Calculated properties

| Formula | Symmetry | System | Theory | Remark | Result |
|---|---|---|---|---|---|
| orthorhombic perovskite potassium niobate | - | -1.2% biaxial strain in the (001) plane | r²SCAN | - | calculated energy gap 2.53 eV |
| TiGaB | P-6m2 | +0.5% biaxial strain in the (0001) plane | GGA-PBEsol | - | density of states within about 0.2 eV of the Fermi energy 0.163 states/eV per atom; average electron speed at the Fermi level 3.184 10⁵ m/s; elastic strain energy 0.840 meV atom⁻¹; half-trace of the in-plane stress tensor (compression negative) 2.154 GPa |
| ZnS | P3m1 | -1.5% biaxial strain in the (10-10) plane | PET-OMAD-S+D3(BJ) (machine-learned potential) | - | lowest optical-branch frequency at the BZ center (negative for an imaginary mode) 31.61 cm⁻¹ |
| SrOBr | C2/m | - | r2SCAN+D3(BJ) | doubtful | m_e* 1.72 m_0 |
| IrCu4Al5 | P4/m | - | r²SCAN | - | density of states within about 0.2 eV of the Fermi energy 0.233 states/eV per atom |
| CdPbAs2 | I-42d | - | SCAN+rVV10 | - | ΔH_f 0.01 eV per atom |
| GaAlS2Se | Cm | +1% biaxial strain in the (100) plane | r²SCAN | - | distance from gallium to the furthest atom in its first coordination sphere 2.435 Å; out-of-plane strain normal to (100) -0.290 % |
| ordered Sr5Mg0.5Cd0.5 | I4/mmm | - | GGA-PBEsol | - | elastic modulus C33 17.89 GPa; elastic modulus C44 12.49 GPa; Hill-averaged Poisson ratio 0.261; v_L (polycrystal) 2.905 km s⁻¹; isotropic aggregate V_S 1.653 km s⁻¹; elastic Debye temperature θ_D 153.0 K |
| TaMoSi2As2 | P4mm | - | GGA-PBEsol | - | ΔH_f -0.47 eV per atom |
| Mg3Cu2In | P4/mmm | - | r²SCAN | doubtful: the k-mesh, or the interpolation on it, may be too coarse; without LO-TO splitting | highest Γ-point phonon frequency 262 cm⁻¹ |
| Ta3Al | Cmcm | - | MS2 | - | density of states within about 0.2 eV of the Fermi energy 0.503 states/eV per atom |
| thortveitite (scandium disilicate) | - | -1.5% biaxial strain in the (100) plane | r²SCAN | - | elastic strain energy 4.274 meV atom⁻¹; half-trace of the in-plane stress tensor (compression negative) -3.991 GPa |
| V4Al3 | I4/mmm | - | PBEsol+DMFT | - | largest local d moment surviving at long times in the paramagnet 0.216 Bohr magnetons; maximum instantaneous local moment of a d shell 1.901 Bohr magnetons; quasiparticle mass enhancement factor m*/m_b 1.305 |
| zirconium disilicide (ZrSi2) | Cmcm | at 12 GPa | HSE | - | density of states within about 0.2 eV of the Fermi energy 0.168 states/eV per atom |
| Cu2In | Fd-3m | - | r²SCAN | - | intraband plasma frequency ω_p (isotropic average) 6.494 eV; orientationally averaged ρλ figure of merit 12.34 10⁻¹⁶ Ω m² |
| Y2PdAg | P4/mmm | - | LDA | - | mean atomic volume 21.1 Å3/atom |